{"compound": "Sc2O", "space_group": "I41/amd", "method": "PBEsol", "formation energy [eV per atom]": -2.10}
{"compound": "C3 Hf1 N3 Zr5", "space_group": "Cm", "method": "PET-MAD-S 1.6 (machine-learned potential)", "formation energy [eV per atom]": -1.43}
{"compound": "Nb1 O4 Ti1", "space_group": "I4̄m2", "method": "SevenNet-l3i5 (machine-learned potential)", "formation energy [eV per atom]": -2.71}
{"compound": "Hg4Zn4Se7Te", "space_group": "P3m1", "method": "AM05", "remark": "doubtful: it includes the strain energy of another functional's geometry", "formation energy [eV per atom]": -0.39}
{"compound": "C₆H₆IAs", "space_group": "P2₁/m", "method": "r2SCAN+D3(BJ)", "formation energy [eV per atom]": 0.04}
{"compound": "Ca10 N4 S3 Se1", "space_group": "P1", "method": "r2SCAN", "formation energy [eV per atom]": -1.55}
{"compound": "SrB2PtO6", "space_group": "R-3", "method": "PBEsol", "formation energy [eV per atom]": -2.12}
{"compound": "BiIrF6", "space_group": "R-3", "method": "LDA", "remark": "doubtful: it includes the strain energy of another functional's geometry", "formation energy [eV per atom]": -1.99}